Computed values

HSE06//r2SCAN+rVV10 predicts that β-Si₃N₄(0001) terminated with 6.0 OH and 6.0 NH per nm², at an adsorbed HCl coverage of 4.0 per nm² (surface area of 1.50 nm² per cell) (remark: a rebuilt layer, which a real surface needn't reach; the starting surface has a lower form) has a highest occupied energy level in the top half of the slab with respect to vacuum of -7.41 eV and a LUMO level of the upper half of the slab relative to vacuum of -1.40 eV. r2SCAN+rVV10 gives hexagonal 4H-SiC(11-20), initially bare, with Cl adsorbed at 7.5 per nm² (surface area of 1.07 nm² per cell) (remark: this method missed its lab check on level shifts) a highest occupied energy level in the top half of the slab with respect to vacuum of -6.66 eV and a LUMO level of the upper half of the slab relative to vacuum of -5.22 eV. r2SCAN+rVV10 predicts that α-quartz SiO2(10-10) with 7.6 vicinal silanols per nm², after adsorbing 4.6 HF per nm² (surface area of 1.31 nm² per cell) has a highest occupied energy level in the top half of the slab with respect to vacuum of -8.40 eV and a LUMO level of the upper half of the slab relative to vacuum of -1.66 eV.